| crystal | symmetry | case | functional | remark | computed Eg [eV] | observed |
|---|---|---|---|---|---|---|
| ilmenite CdSnO3 | R-3, No. 148 | - | CAM-B3LYP | - | 5.83 | band gap = 3.07 eV (ilmenite) |
| rhombohedral zinc tin fluoride ZnSnF6 | R-3, No. 148 | - | DFT-r2SCAN | - | 4.65 | - |
| MgY2GeO6 | R-3 | (11-20) surface, 10.8 Å film | DFT-HSE06 | - | 5.01 | - |
| tetragonal Au-Ag-Sn compound Au4Ag4Sn(110) | I4/mmm, No. 139 | slab thickness = 18.9 Å | HSE12s | - | 0.00 | - |
| orthorhombic MgCdSSe(100) | Pmn21, No. 31 | slab thickness = 10.4 Å | DFT-HSE06 | - | 3.08 | - |
| InSbSeTe2 | R-3m | sheet, 2 layers | GW (G0W0@r²SCAN) | - | 0.91 | - |
| orthorhombic CuGe2P3(100) | Imm2, No. 44 | slab thickness = 7.6 Å | DFT-r2SCAN | doubtful: the gap is so narrow that the bands may be crossed or inverted | 0.03 | bulk CuGe2P3 (phase not stated): band gap = 0.9 eV (298 K) |
| cubic Na4Cd4As3P | P-43m, No. 215 | - | DFT-HSE06 | - | 0.36 | - |
| Al6AsSb5 | C2 | (100) surface, 12.9 Å film | HSE12 | - | 1.48 | - |
| tetragonal Mn-Hg compound Mn2Hg5(100) | P4/mbm, No. 127 | slab thickness = 9.7 Å | HSEsol | - | 0.00 | - |
| orthorhombic Co2Ni2GeSi3(110) | Fmm2, No. 42 | slab thickness = 8.8 Å | DFT-HSE06 | - | 0.00 | - |
| tetragonal Ag2AlBSe4(100) | I-4, No. 82 | slab thickness = 14.4 Å | DFT-HSE06 | - | 1.51 | - |
| tetragonal Ta-Cu-Zn compound TaCuZn2 | P4mm, No. 99 | - | HISS+SOC | - | 0.00 | - |
| orthorhombic Mn-Co-Ni compound MnCo10Ni | Pmm2, No. 25 | - | DFT-HSE06 | - | 0.00 | - |
| tetragonal Cu-In-Sn compound CuInSn(101) | P42/mmc, No. 131 | slab thickness = 7.3 Å | DFT-HSE06 | - | 0.00 | - |
| cubic Sr4Po3S | Pm-3m, No. 221 | - | DFT-HSE06 | - | 2.45 | - |